HfMn3Mg8 in P3m1, no. 156 / MACE-MPA-0 (machine-learned potential) / lowest optical phonon at the zone centre (negative if imaginary) -103.1 cm⁻¹
Zn5Sc3 in Cmmm / PBEsol / lowest optical phonon at the zone centre (negative if imaginary) 25.09 cm⁻¹
Sr2Hg2InGa5 in C2, no. 5 / PBEsol / lowest optical phonon at the zone centre (negative if imaginary) 38.68 cm⁻¹
Np2S5 in P42/nmc, no. 137 / PET-OMat-S (machine-learned potential) / lowest optical phonon at the zone centre (negative if imaginary) 42.53 cm⁻¹
AgAuZnSiTe4 in I-4 / PBEsol / lowest optical phonon at the zone centre (negative if imaginary) 27.81 cm⁻¹
RhPd7 in Fm-3m, no. 225 / MACE-MPA-0 (machine-learned potential) / lowest optical phonon at the zone centre (negative if imaginary) 91.98 cm⁻¹
SrCaAu2Pb2 in P-3m1, no. 164 / PET-OMat-S (machine-learned potential) / lowest optical phonon at the zone centre (negative if imaginary) 27.46 cm⁻¹
Na2Cu2CaBi2 in R-3m, no. 166 / PBEsol / lowest optical phonon at the zone centre (negative if imaginary) 44.28 cm⁻¹
CaZnGa3 in I-4m2, no. 119 / HSE06 / lowest optical phonon at the zone centre (negative if imaginary) 67.58 cm⁻¹
H8Co3P2O12 in P21/c, no. 14 / PBEsol / lowest optical phonon at the zone centre (negative if imaginary) 77.25 cm⁻¹
CoReSe4 in Cmmm / PET-OMAD-S (machine-learned potential) / lowest optical phonon at the zone centre (negative if imaginary) 20.17 cm⁻¹
ZnSc2SnO6 in R3, no. 146 / PBEsol / lowest optical phonon at the zone centre (negative if imaginary) 114.6 cm⁻¹ / mean electronic relative permittivity 4.731 / long-wavelength refractive index (mean over directions) 2.175 / birefringence (extraordinary less ordinary index) -0.058